First-principles data

DFT (PBEsol) run on RbTlI₂O₆ (space group Pm) (remark: without LO-TO splitting) finished: highest optical phonon frequency at Γ = 760 1/cm
DFT (PBEsol) run on HfTiIr₄Zn₂ (space group P4/mmm) (remark: without LO-TO splitting) finished: highest optical phonon frequency at Γ = 293 1/cm
HSE06 hybrid DFT run on CuAlTe2 (space group R3m) (remark: without LO-TO splitting) finished: highest optical phonon frequency at Γ = 387 1/cm
rigid-ion Morse (force field) run on K2NiF4-type Ca₂SiO₄ (space group I4/mmm), +2% biaxial strain in the (100) plane, other dimensions held (remark: without LO-TO splitting) finished: highest optical phonon frequency at Γ = 821 1/cm
vdW-DF-cx run on Mg₃BN₃ (space group P4/mmm), -1.5% biaxial strain in the (001) plane (remark: without LO-TO splitting) finished: highest optical phonon frequency at Γ = 1734 1/cm
SevenNet-0 (machine-learned potential) run on Ag2InBO4 (space group I-4) (remark: without LO-TO splitting) finished: highest optical phonon frequency at Γ = 797 1/cm
PET-OMat-S (machine-learned potential) run on C49 TiSi₂, +1.5% uniaxial strain along [001] (remark: without LO-TO splitting) finished: highest optical phonon frequency at Γ = 438 1/cm
SevenNet-0 (machine-learned potential) run on Zn₃Se₂Te (space group Imm2) (remark: without LO-TO splitting) finished: highest optical phonon frequency at Γ = 187 1/cm